According to DFT-PBEsol, Ir on Ga's site in zinc-blende GaAs [F-43m] (neutral) (remark: rough, as its electronic state depends on the k-points; the force constants are rough; sensitive to a small gap between the defect's levels) has a minimum principal value of the onsite force-constant tensor Φ$_{ii}$ of the iridium atom of 15.1 eV/Å², a middle eigenvalue of the on-site force-constant matrix of Ir of 16.6 eV/Å² and an on-site IFC of Ir (stiffest axis) of 17.7 eV/Å².

According to DFT-PBEsol, Al$_{0.75}$Sc$_{0.25}$N (wurtzite), O content 6.25% of anion sites, compensating cation vacancies 2.08% of cation sites ((0001) film, +2% biaxial strain, Al$_{35}$Sc$_{12}$N$_{45}$O$_3$ SQS cell, homogeneous polarization switching via the h-BN-like structure) has a spontaneous polarization P$_s$ (half the switched charge along c) of 98.8 μC cm⁻².

At the HSE06 on r²SCAN geometries level, an O atom (bonded to 3 Ga; 2.79 Å from the defect) at an O vacancy (charge 0; the missing O was bonded to 2 Ga and 1 Zn; nearest metals Ga at 1.6 Å, Ga at 1.6 Å, Zn at 2.3 Å, Ga at 2.9 Å and Ga at 3.2 Å) in amorphous Ga-Zn mixed oxide with a molar Ga-to-Zn ratio of 5:1 (remark: such values missed their lab check; a learned potential made the glass) shows a nuclear quadrupole coupling constant C_Q of ¹⁷O of 5.65 MHz.

At the r²SCAN with half a core hole level, an O atom (neighbours Ga at 1.83 Å (which has 4 O), Zn at 1.90 Å (4 O), In at 2.13 Å (5 O)) in amorphous InGaZnO_x (In/Ga/Zn molar ratio 1/2/1) (melt-quench model no. 6, without defects, 1 eV smearing, energy calibration from the experimental ZnO peak position) (remark: such values missed their lab check; a learned potential made the glass) shows an E$_{onset}$ (O K-edge, σ = 0.25 Mb) of 531.83 eV, a centroid energy of the O K-edge absorption spectrum between 528 and 548 eV of 539.08 eV and an energy of the absorption maximum in the single-peaked O K-edge spectrum of 537.6 eV.

According to PBEsol ΔSCF on r²SCAN+rVV10 geometries, a Zr atom (in C6H18N3Zr; bonded to 3 N, and to F and O of the surface) of reacted Zr(NMe2)4 (split into C6H18FN3Zr (with F from the slab, on O and Si) and C2H6N (on Si)) on fluorine-terminated (101) surface of α-cristobalite SiO$_2$ with 4.9 F atoms/nm² (adsorbed at an areal density of 0.61/nm²) (remark: its lab check passed, but had no case like this; its calibration, in a metal, may not carry over; other products may be lower; less sure for a transition metal in a compound) has a binding energy E$_b$ of the zirconium 3d5/2 level with respect to the vacuum level of the surface without adsorbates (calibrated to one measured line) of 187.14 eV.

At the PBEsol on HSE06 geometries level, gallium substituting for aluminum next to carbon substituting for oxygen in corundum (Al$_2$O$_3$) (charge +1, spin 1/2, about C1 symmetry, nucleus: O with 4 Al at 1.83 to 1.99 Å, 2.74 Å from the atom with the most spin) (remark: this charge is never the stable one) shows a ¹⁷O isotropic hyperfine coupling constant of -7.56 MHz, a ¹⁷O dipolar hyperfine coupling T (A∥ = a$_{iso}$ + 2T) of -4.63 MHz, a quadrupolar coupling constant χ of oxygen-17 of 2.27 MHz and an integrated spin magnetization in the atom's Voronoi volume of 0.028 electrons.

According to DFT-HSE06, S on O's site next to Zr on Hf's site in monoclinic HfO2 [P21/c] (charge +1, spin 1/2, on the O site with 3 Hf at a mean 2.08 Å, about C1 symmetry, nucleus: Hf with 6 O at 2.06 to 2.18 Å and 1 S at 2.44 Å, 2.44 Å from the atom with the most spin) (remark: this charge is never the stable one; the isotropic part lacks core polarization) has an isotropic hyperfine coupling constant of ¹⁷⁷Hf of -13.8 MHz and a ¹⁷⁷Hf dipolar HFC A$_{dip}$ (A∥ = A$_{iso}$ + 2A_dip) of -0.72 MHz.

According to DFT (LDA), oxygen-deficient, yttrium-doped HfO$_2$ in the polar Pca21 structure (compensating vacancies on 1.56% of O sites, dopants on 6.25% of cation sites and filling adjacent cation layers one by one along the c axis) (mechanically free, Hf$_{30}$Y$_2$O$_{63}$ cell, lowest of the unconstrained pathways found for reversing the polarization of 32 formula units) (remark: not checked against measurements) has a polarisation switching barrier of 49.5 meV per formula unit.

At the DFT-r2SCAN level, an O atom (bonded to 2 In, 1 Ga and 1 Zn; 2.59 Å from the defect) at an O vacancy with one H 4.1 Å away (charge +1; as H on metal; the missing O was bonded to 2 Ga and 1 Zn; the metals nearest to the vacant site are Zn at 2.0 Å, Ga at 2.5 Å, Ga at 3.3 Å, In at 3.6 Å and In at 3.7 Å) in low-density amorphous InGaZnO$_4$ (4.75 g/cm³) (remark: such values missed their lab check; a learned potential made the glass; includes a lasting rearrangement of the glass) shows a nuclear quadrupole coupling constant C_Q of ¹⁷O of 4.46 MHz and an asymmetry parameter η of the electric field gradient tensor of 0.36.

At the DFT-r2SCAN level, an In atom (bonded to 5 O at 2.05 to 2.24 Å) in amorphous In-Ga mixed oxide with a molar In-to-Ga ratio of 2:1 (sample 5, generated by quenching, no defect introduced) (remark: such values missed their lab check, which had only other elements; a learned potential made the glass) shows an indium-115 quadrupolar coupling C_Q of 305 MHz and an asymmetry parameter η of the electric field gradient tensor of 0.53.

According to DFT-r2SCAN, VSi$_2$ [P6$_2$22, #180] (C40-type structure, fully relaxed shear deformation in the (0001)[$\bar{1}$2$\bar{1}$0] system) has a ΔV/V$_0$ at shear strain γ = 1.4% of 0.0 %, a ΔV/V$_0$ at shear strain γ = 3.5% of 0.0 %, a ΔV/V$_0$ at shear strain γ = 7% of 0.1 %, a ΔV/V$_0$ at shear strain γ = 10.5% of 0.1 %, a ΔV/V$_0$ at shear strain γ = 14% of 0.3 % and a ΔV/V$_0$ at shear strain γ = 17.5% of 0.6 %.

At the transition-state theory with Eckart tunneling on CCSD(T)//ωB97X-D3(BJ) level, the homogeneous gas-phase protolytic reaction between TaClI$_4$ and HCl producing TaCl$_2$I$_3$ and HI (remark: the same calculation in ωB97M-V missed its lab check on rates; its basis overbinds saddles with such heavy atoms, so the barrier is probably too low) shows a log10(k$_∞$/cm³ molecule⁻¹ s⁻¹) at 100 °C of -15.8, a log10(k$_∞$/cm³ molecule⁻¹ s⁻¹) at 200 °C of -15.2, a log10(k$_∞$/cm³ molecule⁻¹ s⁻¹) at 300 °C of -14.8 and a log10(k$_∞$/cm³ molecule⁻¹ s⁻¹) at 400 °C of -14.5.

At the PBE0-D3(BJ)/SMD//B3LYP-D4 level, the aqueous cleavage of the Si-H bond of Si(OSiH3)2(SiH3)-H (a cluster model of silicon's native oxide) by HF2⁻ with NH4⁺ (3 further explicit waters, etchant at 1 mol/L, its parts already together, associative path) (remark: this method missed its lab check; the change with temperature is unreliable) shows a decadic logarithm of the Eyring–Polanyi rate per bond in s⁻¹ at 80 °C with the pre-formed etchant complex at 1 mol dm⁻³ of 2.4.

At the DFT-HSE06 level, a vacant As site close to the coherent, pseudomorphic In$_{0.5}$Ga$_{0.5}$P/GaAs(001) interface (GaAs side of interface 1, depth 7.7 Å, 4 Ga first neighbours) (remark: one site in one model) shows a net magnetic moment (spin only) in charge state +3 of 0.00 Bohr magnetons and a d$_{min}$(Ga–Ga) across the vacancy, q = +3 of 4.86 Å.

According to DFT-HSE06, a regular Si-Si bond with added 2 H near the interface of SiO2 on relaxed Si0.5Ge0.5(001) (depth in Si$_{0.5}$Ge$_{0.5}$ = 0.7 Å, relative to interface 2) (remark: one site in one model; shallow levels aren't counted) has an equilibrium defect charge state across the full band gap of Si$_{0.5}$Ge$_{0.5}$ of 0.00 e.

At the DFT-r2SCAN level, the antipolar Pbca phase of HfO$_2$ with Sc and P substituted on 9.38% and 9.38% of the cation sites, respectively (fully relaxed, single Hf$_{26}$Sc$_3$P$_3$O$_{64}$ SQS) (remark: not checked against measurements) shows a shortest axis of the pseudocubic unit cell of 5.037 Å, a pseudocubic lattice parameter b$_{pc}$, with a$_{pc}$ ≤ b$_{pc}$ ≤ c$_{pc}$ of 5.084 Å and a largest pseudocubic lattice parameter of 5.228 Å.